First-principles data

Ag8Se in I4/mmm was studied in DFT (r2SCAN), where its formation energy equals 0.00 eV per atom. Within DFT (r2SCAN), KPt4B4 in I4/m is found to have a formation energy of -0.26 eV per atom. Within r2SCAN+rVV10, Ba2GaTeSe5 in Cmc21 is found to have a formation energy of -1.26 eV per atom. Sc6Co2Ag in Immm was studied in DFT (r2SCAN), where its formation energy equals -0.17 eV per atom. Within r2SCAN+rVV10, Li2CeAcTe4 in P2/m is found to have a formation energy of -1.54 eV per atom. Nb3WMn8 in P3m1 was studied in DFT (r2SCAN), where its formation energy equals -0.01 eV per atom. Within r2SCAN+U, SrLaCoMnO6 in Cm is found to have a formation energy of -2.55 eV per atom. Ca2AlRhO6 in C2/m was studied in DFT (r2SCAN), where its formation energy equals -2.42 eV per atom.